Calculated properties

* Mg2La3Al7 (space group R-3m), Zn substituting for Al (7-fold site), 1 in 28: HSE06 energy of substitution 0.05 eV